Task: estimate the r2SCAN+rVV10 result for a free-standing (100) film of 8 cation layers cut from tetragonal (P42/nmc) Hf0.5Zr0.5O2 (indexed on a 3.6 × 3.6 × 5.2 Å cell, Hf and Zr in alternate planes, at -3% biaxial strain, bare) (remark: not checked against measurements; the film left that phase as it relaxed, and what it became depends on the search).
Answer: mean cation–O bond length for 2-coordinate O at the surface 2.04 angstrom, ⟨q_Bader⟩ of surface O_2c -1.26 e, mean cation–O bond length for 3-coordinate O at the surface 2.14 angstrom and ⟨q_Bader⟩ of surface O_3c -1.32 e